Compound	Theory	Valence band offset (film relative to the substrate) [eV]	Conduction band offset (film relative to the substrate) [eV]
F-43m ZnTe(110)/P2_1/c SrNb2O6(010)	r2SCAN+rVV10 with HSE06 band edges	3.18	0.706